{"formula": "hexagonal Ba₅Ru₂O₉Br₂", "sg": "P6₃/mmc", "xc": "r²SCAN", "remark": "The state that began with all its spins parallel has moments of quite other sizes, and lies 304 meV per spin above this order in r2SCAN, which is far more than in the model. So its spins don't follow the model, and none of these values can be relied on", "TCW [K]": -103}
{"formula": "Sr4CuTi3O12", "sg": "Im-3m", "xc": "r²SCAN", "TCW [K]": 144}
{"formula": "orthorhombic Cr₂RhIr₅", "sg": "Amm2", "xc": "r²SCAN", "TCW [K]": 126}
{"formula": "cubic Gd₃CCl₃", "sg": "I4₁32", "xc": "r²SCAN", "TCW [K]": -19}
{"formula": "monoclinic AgMn₃O₈", "sg": "C2/m", "xc": "r²SCAN", "TCW [K]": 48}
{"formula": "LaFeCoGe2", "sg": "I-4m2", "xc": "r²SCAN", "remark": "With all its spins parallel, the crystal lies 50 meV per spin above this order in r2SCAN, which is far less than in the model. So its spins don't follow the model, and none of these values can be relied on", "TCW [K]": -482}
{"formula": "orthorhombic ScMn₂BC", "sg": "Cmcm", "xc": "r²SCAN", "TCW [K]": -257}
{"formula": "ScCo2RhC", "sg": "P4/mmm", "xc": "r²SCAN", "remark": "With all its spins parallel, the crystal lies 39 meV per spin above this order in r2SCAN, which is far more than in the model. So its spins don't follow the model, and none of these values can be relied on", "TCW [K]": 338}
{"formula": "Ti3Al", "sg": "Pmmn", "xc": "r²SCAN", "TCW [K]": 71}
{"formula": "tetragonal ScMn₄Ga₈", "sg": "I4/mmm", "xc": "r²SCAN", "TCW [K]": -778}
{"formula": "tetragonal MgTi₂Co₂", "sg": "P4/mbm", "xc": "r²SCAN", "remark": "The state that began with all its spins parallel has lost its moments, and lies 5.1 meV per spin above this order in r2SCAN, which is far less than parallel spins do in the model. So its spins don't follow the model, and none of these values can be relied on", "TCW [K]": -65}
{"formula": "MoPt9Zn2", "sg": "P4/mmm", "xc": "r²SCAN", "TCW [K]": 102}
{"formula": "monoclinic FeCuSb₆", "sg": "C2/m", "xc": "r²SCAN", "TCW [K]": 48}
{"formula": "hexagonal Ti₆MnAl₂", "sg": "P6̄2m", "xc": "r²SCAN", "TCW [K]": 7.3}
{"formula": "tetragonal V₄Rh₄Pd₅", "sg": "I4/m", "xc": "r²SCAN", "TCW [K]": 152}
{"formula": "orthorhombic ScFe₂C₂", "sg": "Fddd", "xc": "r²SCAN", "TCW [K]": 19}